When Mg2Co3CrS8 (R-3m) is calculated with r²SCAN, the band gap pressure coefficient is -6.3 meV/GPa, the computed bandgap volume deformation potential αV is 0.63 eV, the computed aV (lowest direct gap) is 0.54 eV, the d ln M/d ln V is 0.32 and the bulk modulus is 100 GPa. When barium tetrafluoroborate (Ba(BF4)2) (R-3m, rhombohedral) is calculated with HSE06, the computed electronic band gap is 10.99 eV. When C10H8O6Zn (C2/c, monoclinic) is calculated with r²SCAN+rVV10, the mean Zn Bader volume is 9.3 Å3, the mean H Bader volume is 6.8 Å3, the mean C Bader volume is 8.9 Å3 and the mean O Bader volume is 14.4 Å3. We ran r²SCAN+rVV10 on Na6AtBr5 (C2/m) and found that its electric field gradient Vzz at At is -1.00 ×10²¹ V/m² and its asymmetry parameter of the electric field gradient at At is 0.43. When Y6CoSe5 (C2/m) is calculated with r²SCAN, the single-crystal elastic constant C44 is 48.8 GPa, the single-crystal elastic constant C55 is 52.2 GPa, the single-crystal elastic constant C66 is 41.6 GPa, the single-crystal elastic constant C15 is -9.8 GPa, the single-crystal elastic constant C25 is 8.5 GPa and the single-crystal elastic constant C35 is 0.9 GPa. We ran r²SCAN on Sr2Pa(SH)S4 (Cmc21, orthorhombic) and found that its formation energy from the elements is -1.83 eV atom⁻¹. We ran r²SCAN on YZn2Si2 (I4/mmm) and found that its plasma frequency is 5.85 eV, its square root of the mean-square Fermi velocity is 8.66 ×10⁵ m/s, its resistivity–mean free path product (ρλ) is 12.9 ×10⁻¹⁶ Ω m², its plasma frequency along the direction where it is lowest is 4.89 eV, its largest intraband plasma frequency is 7.41 eV and its ρλ product along the best axis is 8.18 ×10⁻¹⁶ Ω m². When Y9In3N2 (P-3m1) is calculated with r²SCAN, the plasma frequency is 2.16 eV, the square root of the mean-square Fermi velocity is 2.62 ×10⁵ m/s, the resistivity–mean free path product (ρλ) is 29.9 ×10⁻¹⁶ Ω m², the plasma frequency along the direction where it is lowest is 1.82 eV, the largest intraband plasma frequency is 2.30 eV and the ρλ product along the best axis is 26.4 ×10⁻¹⁶ Ω m².